Simulation summary

At the r2SCANh level, Cs2Rb2SeTe (space group Imma, No. 74) shows a computed bandgap of 2.77 eV.
According to HSE, CdHgSeTe (space group P-4m2, No. 115) has a computed bandgap of 0.54 eV.
At the HSE level, Au2Cd2La (space group I4/mmm, No. 139) shows a computed bandgap of 0.00 eV.
According to LDA (VWN), elpasolite Cs2F6KV has a computed bandgap of 0.00 eV.
According to HSE, Na2GaI3 (space group C2/c) has a computed bandgap of 3.37 eV.
At the evGW0@PBEsol level, GeS3Sr2 (space group C2/c, No. 15) (lattice fixed to that of Sr2SnS3) shows a computed bandgap of 3.34 eV.
According to vdW-DF-cx, Nb4Ti (space group C2/m, No. 12) (+1.6% axial strain in the [100] direction) has a computed bandgap of 0.00 eV.
According to TASK, BaFScTe2 (space group P4/mmm, No. 123) has a computed bandgap of 1.03 eV.
At the revPBE0 level, Al6Se5S (space group P3m1) (at 1 GPa) shows a computed bandgap of 2.58 eV.
At the GW (G₀W₀@HSE06) level, In2MgO6Sn (space group P-3m1, No. 164) (lattice fixed to that of MgGa2SnO6) shows a computed bandgap of 3.10 eV.
At the LDA level, Ag2CrPt9 (space group P4/mmm, No. 123) (nonmagnetic calculation) shows a computed bandgap of 0.00 eV.
According to HSE12s, Y3Ir2AgIn3 (space group P-62m) (at 8 GPa) has a computed bandgap of 0.00 eV.
According to r²SCAN, Y3CoZn2Al3 (space group P-62m) has a computed bandgap of 0.00 eV.
According to HSE, HfSiO4 (space group Cmmm) has a computed bandgap of 3.57 eV. Measurements on HfSiO4 (amorphous) find a band gap of 6.0 eV.
According to HSE, NiTi3 (space group Pm-3n, No. 223) has a computed bandgap of 0.00 eV.
According to HSE, Mg2O4Ti (space group Imma, No. 74) has a computed bandgap of 5.19 eV.
According to HSE12s+SOC, Zr5Se6Te4 (space group P-3m1) (+1% biaxial strain in the (0001) plane) has a computed bandgap of 0.00 eV.
According to LDA, AgGaMg2SeTe3 (space group Cm, No. 8) has a computed bandgap of 1.07 eV.
At the PBEsol+DMFT level, Ni3PdPt4 (space group I4/mmm, No. 139) (+1.5% isotropic strain within the (110) plane) shows a computed bandgap of 0.00 eV.
At the HSE level, AlCu3Nb (space group Cmcm, No. 63) (+1.5% [001] uniaxial strain, lateral dimensions fixed) shows a computed bandgap of 0.00 eV.
At the DD-RSH-CAM level, C4H6N6O3 (space group C2/c, No. 15) (under 1 GPa) shows a computed bandgap of 5.33 eV.
At the MS-B86bl level, CSnZr6 (space group R-3, No. 148) shows a computed bandgap of 0.00 eV.
At the vdW-DF-cx level, ZrNbPt12Sb2 (space group I4/mmm) shows a computed bandgap of 0.00 eV.
According to LDA, SrB2PtO6 (space group R-3) has a computed bandgap of 2.40 eV.